compound & space group & case & method & remark & result \\
\hline
3R-MoS2 & R3m & interstitial P & r2SCAN+rVV10 & the spin is unsure; a lower state may be missing; this charge state isn't settled & on-site magnetic moment of P in the 0 charge state, integrated over the PAW sphere -0.01 μ_B \\
rutile magnesium difluoride & - & P substituting for Mg (PMg) & r2SCAN & - & on-site magnetic moment of P in the 0 charge state, integrated over the PAW sphere 0.44 μ_B; on-site magnetic moment of P in the -2 charge state, integrated over the PAW sphere 0.36 μ_B \\
alpha-quartz silicon(IV) oxide & P3$_{2}$21, No. 154 & P substituting for O (PO) & r2SCAN & this charge state isn't settled & on-site magnetic moment of P in the +2 charge state, integrated over the PAW sphere 0.41 μ_B; on-site magnetic moment of P in the 0 charge state, integrated over the PAW sphere 0.38 μ_B \\